Computed values

With HISS+SOC, we obtain for Hf2Pt2AlSb (I-42d) an electron band mass of 0.65 m0.

Calculations on Sr2Au2PAs (P-6m2) with DFT-r2SCAN yield a unit-cell edge length a of 4.421 Å, a cell parameter along the c axis of 8.504 Å, a density ρ of 7.789 g cm⁻³, an average nearest-neighbor distance ⟨d_NN⟩ of 2.801 Å and a closest atom–atom distance of 2.552 Å.

Calculations on zirconium incorporated on the scandium sublattice (Zr_Sc) in Sc2Rh5B2Ge (P4/mbm) (substituted fraction x = 1/8) with r2SCAN+SOC (remark: doubtful: it includes the strain energy of another functional's geometry) yield a substitutional energy of 0.4 eV.

With v2-sregTM, we obtain for the AcLaS4(010) surface (Cm) (slab thickness = 5.2 Å) an electron affinity χ of 2.5 eV.

With DFT-HSE06, we obtain for Sn substituting for Al in CuAlSSe (I212121) (1 in 8) (remark: doubtful: it includes the strain energy of another functional's geometry) a substitutional energy of 3.0 eV.

Calculations on Mg substituting for Mn (site 1 of 2) in BiInMn2O6 (R3) (1 in 8) with TM yield a total magnetization of the cell of 27 μB and a largest single-site spin moment (m_max) of 4.056 μB.

Calculations on nickel incorporated on the chromium sublattice (Ni_Cr) in CrPt5 (Amm2) (substituted fraction x = 1/6) with DFT-PBEsol yield a near-Fermi-level density of states (DOS, window half-width ≈ 0.4 eV) of 1.397 states/eV per atom, a spin polarization near the Fermi level of 9.28 % and a largest single-site spin moment (m_max) of 2.407 μB.

With DD-r2SCANH, we obtain for tin incorporated on the tellurium sublattice (Sn_Te) in hexagonal cadmium telluride (substituted fraction x = 1/18) a total magnetization of the cell of 2 μB and a largest single-site spin moment (m_max) of 0.468 μB.

With r2SCAN-L, we obtain for NbAu2Zn3 (P4/mmm) a near-Fermi-level density of states (DOS, window half-width ≈ 0.4 eV) of 0.400 states/eV per atom.

Calculations on neutral antisite germanium on the indium sublattice (Ge_In) in InNiGe (F-43m) (24-atom supercell, referenced to the pure elements) with optB86b-vdW (remark: doubtful: it includes the strain energy of another functional's geometry) yield an E_f of -0.3 eV.

Calculations on Co5PdHfGe4 (Amm2) with DFT-r2SCAN yield a density ρ of 9.972 g cm⁻³, an average nearest-neighbor distance ⟨d_NN⟩ of 2.355 Å, a unit-cell edge length a of 3.614 Å, a lattice parameter b of 6.827 Å, a cell parameter along the c axis of 11.74 Å and a mean interatomic distance between cobalt and its 11 nearest neighbouring atoms of 2.600 Å.

Calculations on HfTi3CrN4 (Cm) with DFT-HSE06 (remark: doubtful: it includes the strain energy of another functional's geometry) yield a ΔH_f of -1.5 eV per atom.